GGA-PBEsol predicts that Ni4Mn2NbTa in P4/mmm, no. 123 has a density of states within about 0.2 eV of the Fermi level of 0.701 states/eV per atom, a spin polarisation near the Fermi level of -30.21 % and a largest spin moment on one atom of 2.096 μB. r²SCAN predicts that GaZn2La4 in R-3m, no. 166 has a density of states within about 0.2 eV of the Fermi level of 1.030 states/eV per atom, a shear modulus (Hill average) of 14.88 GPa, a Young's modulus (Hill average) of 39.68 GPa, an elastic constant C11 of 64.74 GPa, an elastic constant C12 of 36.51 GPa and an elastic constant C13 of 18.70 GPa. LDA predicts that Co2Rh3 in Cmmm, no. 65 has a density of states within about 0.2 eV of the Fermi level of 1.432 states/eV per atom, a spin polarisation near the Fermi level of 7.57 % and a largest spin moment on one atom of 1.600 μB. optB86b-vdW+SOC predicts that SnIrRuMg in F-43m, no. 216 has a density of states within about 0.2 eV of the Fermi level of 0.395 states/eV per atom.